When Ti3Pb (space group Cmcm) is calculated with PBEsol, the volume is 17.9 Å^3/atom.
We ran rev-vdW-DF2 on SrPbAsBr (space group #160) and found that its electron band mass is 0.26 m₀.